Simulation summary

LiNbO3-type lithium metatantalate
functional: r2SCAN with spin–orbit coupling
valence spin splitting: 2 meV
conduction spin splitting: 18 meV
conduction spin splitting coefficient α: 0.31 eV Å

MgBe2Te3 (Cc)
functional: r2SCAN with spin–orbit coupling
valence spin splitting: 0.00 meV
conduction spin splitting: 0.00 meV

Rb2HgZrCl6 (R-3)
functional: r2SCAN with spin–orbit coupling
valence spin splitting: 0.00 meV
valence spin splitting coefficient α: 0.00 eV Å
conduction spin splitting: 0.00 meV
conduction spin splitting coefficient α: 0.00 eV Å

C12H12N6O8 (P21/c)
functional: r2SCAN with spin–orbit coupling
valence spin splitting: 0.00 meV
valence spin splitting coefficient α: 0.00 eV Å
conduction spin splitting: 0.00 meV
conduction spin splitting coefficient α: 0.00 eV Å

triclinic In2SiSeS2 (P-1)
functional: r2SCAN with spin–orbit coupling
valence spin splitting: 0.00 meV
valence spin splitting coefficient α: 0.00 eV Å
conduction spin splitting: 0.00 meV
conduction spin splitting coefficient α: 0.00 eV Å

triclinic Pd(PO4)(OH) (P-1)
functional: r2SCAN with spin–orbit coupling
valence spin splitting: 0.00 meV
valence spin splitting coefficient α: 0.00 eV Å
conduction spin splitting: 0.00 meV
conduction spin splitting coefficient α: 0.00 eV Å

trigonal SrAl2Ge2O8 (P-3)
functional: r2SCAN with spin–orbit coupling
valence spin splitting: 0.00 meV
valence spin splitting coefficient α: 0.00 eV Å
conduction spin splitting: 0.00 meV
conduction spin splitting coefficient α: 0.00 eV Å

cubic Cs2NaYAt6 (Fm-3m)
functional: r2SCAN with spin–orbit coupling
valence spin splitting: 0.00 meV
valence spin splitting coefficient α: 0.00 eV Å
conduction spin splitting: 0.00 meV
conduction spin splitting coefficient α: 0.00 eV Å